First-principles data

La₃SbAs₂ in Immm was studied in r2SCAN+rVV10, where its CIELAB lightness L* equals 64, its CIELAB a* equals 2, its b* equals -2 and its chroma (C*ab) equals 3.
Within HSE06, RbFeSbF₆ in P1 is found to have a magnitude of the largest Fe magnetic moment within atomic spheres of 3.37 Bohr magnetons.
Y₄RuIn in F-43m was studied in r2SCAN, where its unscreened intraband plasma energy equals 1.33 eV, its energy of the lowest plasmon mode equals 12.10 eV, its solar absorptance at zero transmittance equals 43 %, its light transmittance τv of a 10 nm layer equals 21 % and its mean ε2 over 800–2500 nm (interband only, no Drude term) equals 38.
Within r2SCAN+rVV10, AgP3Se6 in C2 is found to have an elastic constant C11 of 82.8 GPa, an elastic constant C12 of 27.1 GPa, an elastic constant C13 of 7.8 GPa, an elastic constant C22 of 42.0 GPa, an elastic constant C23 of 9.2 GPa and an elastic constant C33 of 33.3 GPa.